DFT results

Mo1 Si6 Ta2 (Immm, No. 71) / PET-OMat-S (machine-learned potential) / formation energy per atom: -0.42 eV atom⁻¹
ordered Nb0.5Ta0.5Ge (Pmm2, No. 25) / PW91 / V/N: 17.2 Å³ per atom
Ti3GeO8 (Pm), +1% uniaxial strain along [010] / DFT (LDA) / computed bandgap: 2.63 eV
Ge1 Pd1 Pt3 Si3 (Pm, No. 6) / DFT-PBEsol / formation energy per atom: -0.67 eV atom⁻¹